At the DFT-PBEsol level, InGa3Al2P6 [P-4m2] (-2% biaxial strain in the (110) plane) (remark: without LO-TO splitting) shows a highest-frequency Γ mode without LO–TO splitting of 462 cm-1.
At the PBE+D3(BJ) level, SiS2 [P21/c, monoclinic] ((100) biaxial strain, ε = +1.5%) shows a calculated minimum direct band gap of 3.154 eV.
At the DFT (LDA) level, Si2GeO6 [C2] shows a calculated minimum direct band gap of 4.831 eV.
At the DFT-PBEsol level, ordered Sn0.25Si0.75C [P3m1, trigonal] shows a volume of 11.7 Å³/atom.